DFT results

Task: estimate the DFT-r2SCAN result for In8IrLa2 [P4/mmm, No. 123].
Answer: relative increase in electrical resistivity with temperature at 300 K 0.34 % per K, ρ(77 K) 4.6 μΩ cm, 8 nm wire resistivity at 300 K along the best of three axes 32 μΩ cm, current-weighted electron mean free path at 300 K 8.4 nm, transport relaxation time τtr (Drude model, 300 K) 11 fs and Wiedemann–Franz estimate of κe at T = 300 K 33 W/m-K